{"formula": "HgIn4P4S", "sg": "R3m", "case": "neutral S vacancy, S-rich", "xc": "r2SCAN+rVV10", "energy of formation [eV]": 1.9}